DFT results

Compound; System; Functional; Remark; Adsorption energy E_ads before reaction (negative = exothermic) [eV]; Energy of the product state with respect to the non-interacting reactants [eV]; Reaction energy at the most favourable site found (product relative to separated reactants) [eV]
α-cristobalite SiO₂(101) slab terminated by 4.9 single Si–OH groups per nm² of surface; "etch step (*O)3HfF + H2O(g) → (*O)2HfF(OH)···*OH (H2O adding across the Hf-O back bond; Hf in place of the reacting Si atom), lateral cell size: 1.63 nm²"; RPBE//r²SCAN+rVV10; not checked against measurements; -0.52; 0.18; -0.17